compound & space group & case & theory & E_pl of the lowest plasmon mode (best-conducting or average polarization) [eV] \\
\hline
LiMgPtGe & F-43m, No. 216 & wavelength: 633, thickness: 10 & PBEsol, for the best-conducting or the mean polarisation & 1.95 \\